LiCuSn in No. 194 by DFT (PBE) → volume 17.2 Å³/atom
ilmenite sodium antimonate by r2SCAN+rVV10 → computed band gap 3.62 eV; vs experimental value: band gap = 3.6 eV (ilmenite)